Simulation summary

| Crystal | System | Method | Remark | Initial-state component of the O 1s binding energy shift with respect to the substrate line [eV] |
|---|---|---|---|---|
| (101) face of alpha-cristobalite SiO2 carrying 4.9 hydroxyls per square nanometre as single silanols | O atom (in C12H14O3Y; bonded to O and C; one of 2 alike) of the adsorbed product of the step O-Y(MeCp)2* + O3 → O-Y(MeCp)(MeCpO3)* (earlier: Y(MeCp)3 binds at O-H and loses MeCp as MeCpH), surface coverage 0.61 nm⁻² | r²SCAN ΔSCF on r²SCAN+rVV10 geometries | its lab check passed, but had no case like this; the product may have lower forms | 1.43 |